Q: What does HSE06 give for the (110) face of Mo-Cu compound MoCu₅ (space group #123) (7.2 Å film)?
A: The DOS within ~0.2 eV of E_F is 0.348 states/eV per atom.

Q: What does BEEF-vdW give for the (101̄0) face of HfTiGe (hafnium titanium germanide) (space group #189) (12.1 Å film) (remark: doubtful: it includes the strain energy of another functional's geometry)?
A: The specific surface energy is 2.29 J/m^2.

Task: estimate the r2SCAN+rVV10 result for the (101̄0) face of Ca₆NiAs₂ (calcium nickel arsenide) (space group #189) (13.6 Å film).
Answer: workfunction 2.52 eV

Q: What does PBEsol give for the neutral Oᵢ defect in YInAl₂N₄ (yttrium indium aluminum nitride) (space group #82) (40-atom cell, from the pure elements)?
A: The formation energy E_f is -0.35 eV.

Task: estimate the LDA result for orthorhombic gersdorffite (NiAsS) (remark: doubtful: it includes the strain energy of another functional's geometry).
Answer: ΔE_f -0.45 eV per atom

Task: estimate the HSE06 result for the (100) surface of Ca2HfO4 (space group Pbam) (8.5 Å film).
Answer: specific surface energy 1.51 J/m^2

Task: estimate the EAM (force field) result for the (100) face of Au-Al compound Au₈Al (space group #12) (4.4 Å film).
Answer: specific surface energy 1.17 J/m^2

Q: What does LDA give for the (110) face of Ag-Cu-In compound Ag₄CuIn (space group #123) (6.3 Å film) (remark: doubtful)?
A: The DOS within ~0.2 eV of E_F is 0.472 states/eV per atom.

Q: What does optB88-vdW give for LaScPd2 (space group P4/mmm)?
A: The DOS within ~0.4 eV of E_F is 0.891 states/eV per atom.

Q: What does r2SCAN+D3(BJ) give for Li₂IrBr₆ (lithium iridium bromide) (space group #148)?
A: The ΔE_f is -1.14 eV per atom.

Task: estimate the HSE06 result for the (101) face of Y-Ru-Ni compound Y₃Ru₂Ni (space group #123) (9.6 Å film).
Answer: DOS within ~0.2 eV of E_F 0.432 states/eV per atom

Task: estimate the BEEF-vdW result for a sheet of Sb3Se4 (remark: doubtful).
Answer: DOS within ~0.4 eV of E_F 0.386 states/eV per atom

Q: What does PBEsol give for the neutral P_Al defect (site 4 of 4) in Al₄Ga₂N₅P (space group #156) (36-atom cell)?
A: The DOS within ~0.4 eV of E_F is 0.104 states/eV per atom.

Task: estimate the r²SCAN result for Y₂Cu₃GaGe₄ (yttrium copper gallium germanide) (space group #21).
Answer: DOS within ~0.4 eV of E_F 0.198 states/eV per atom

Task: estimate the r²SCAN result for Al₆N₄AsP (space group #8).
Answer: computed E_g 2.71 eV

Q: What does r²SCAN give for Sr3Ag3Zn7Ga (space group P1) (far pair)?
A: The DOS within ~0.4 eV of E_F is 0.415 states/eV per atom.

Task: estimate the HSE06 result for the (010) face of Ru-Ir-Co compound RuIrCo₄ (space group #38) (7.8 Å film) (remark: doubtful: the cells may be in different spin or electronic states, so their differences needn't come from the stated change).
Answer: DOS within ~0.2 eV of E_F 0.332 states/eV per atom and spin polarisation of the electronic states near the Fermi level 11.95 %

Q: What does HSE12s give for the (110) surface of Ag3Cu7 (space group P4/mmm) (6.0 Å film) (remark: doubtful: it includes the strain energy of another functional's geometry)?
A: The specific surface energy is 1.06 J/m^2.

Task: estimate the PBEsol result for InGa3Al2N6 (space group C2).
Answer: lowest q = 0 optical phonon frequency ν_opt (minus sign if imaginary) 144.3 cm⁻¹

Task: estimate the r²SCAN result for TiNb3Si2 (space group Fmm2).
Answer: ρ_calc 6.603 g cm⁻³, avg. NN distance r_NN 2.600 Å, unit-cell edge length a 5.062 Å, unit-cell edge length b 8.744 Å, length of lattice vector c 8.699 Å and mean interatomic distance between titanium and its 15 nearest neighbouring atoms 3.016 Å

As measured, BaAl2O4 (P63) has a formation enthalpy of -2327.6 kJ/mol (298 K).
Task: estimate the PBEsol result for BaAl₂O₄ (barium aluminum oxide) (space group #11).
Answer: ΔE_f -3.05 eV per atom

Q: What does HSE06 give for the (010) surface of In4NP2As (space group Cm) (8.0 Å film)?
A: The computed E_g is 1.48 eV.

Q: What does optPBE-vdW give for rhenium on the tin site in Sn2Rh (space group I4/mcm) (1-in-16 replacement) (remark: doubtful: it includes the strain energy of another functional's geometry)?
A: The substitution energy E_sub is 2.95 eV.

Q: What does HSE06 give for Ge substituting for Ga (site 1 of 3) in Y2AuZn3Ga4 (space group C222) (1 in 12)?
A: The DOS within ~0.4 eV of E_F is 0.275 states/eV per atom.

Q: What does r²SCAN give for Co substituting for Ni (next to 11 Ni and 1 Ta) in TaNi8 (space group I4/mmm) (1 in 24)?
A: The substitution energy E_sub is 0.16 eV.

Q: What does PBEsol give for the (001) face of Au-Al compound Au₂Al (space group #62) (13.3 Å film)?
A: The specific surface energy is 1.36 J/m^2.

Task: estimate the r²SCAN result for the (110) face of Ba₂FeBiO₆ (barium iron bismuth oxide) (space group #225) (8.7 Å film) (remark: not the ground state).
Answer: avg. NN distance r_NN 2.092 Å, film thickness measured between the outermost atomic centers 8.222 Å and shortest interatomic contact 1.678 Å

Task: estimate the MS-PBEl result for Nb₄TaSr₂CO₈ (space group #42) (middle pair) (remark: doubtful: it includes the strain energy of another functional's geometry).
Answer: energy change ΔE on forming the pair from isolated defects 0.103 eV

Task: estimate the vdW-DF2 result for ordered MoVS₂.₅Te₁.₅ (space group #8).
Answer: DOS within ~0.4 eV of E_F 0.549 states/eV per atom

Task: estimate the r2SCAN+D3(BJ) result for a 2D form of ordered GaSe₀.₅S₀.₅ (space group #164) (2 layers).
Answer: cleavage energy E_cl 0.27 J/m^2

Q: What does HSE03 give for the neutral Cr_Nb defect in NbCrCN (space group #160) (28-atom cell)?
A: The total magnetic moment per cell is 19.06 μB and the maximum spin magnetic moment on a single atom is 2.551 μB.

Q: What does r2SCAN+SOC give for Cs2CuAuCl6 (space group I4/mmm)?
A: The mean atomic volume is 28.3 Å³ per atom.